At the r2SCAN meta-GGA level, a-Sn0.56Al0.16Zn0.16Hf0.12O1.76 (remark: a learned potential made the glass) shows a zero-frequency dielectric constant of 15.0.
At the r²SCAN+rVV10 level, a-S0.55Sb0.19Te0.18Ge0.08 (remark: a learned potential made the glass) shows a mass density of 3.969 g cm⁻³, an E of 18.3 GPa, a mean number of nearest neighbours of 2.40, a bond length (mean) of 2.444 Å and a formation energy of -0.128 eV/atom.